Crystal & Space group & Theory & θ$_D$ from the mean sound velocity [K] \\
\hline
YCoH$_6$ & R$\bar{3}$m & vdW-DF2 & 554.1 \\
Zr$_5$Al & Cmmm & PET-MAD-S 1.6 (machine-learned potential) & 252.2 \\
Mg$_2$Zn$_2$SeTe$_3$ & P$\bar{4}$m2 & PBEsol & 203.3 \\
CsKPdI$_2$Cl$_2$ & P2/m & SevenNet-l3i5 (machine-learned potential) & 113.3 \\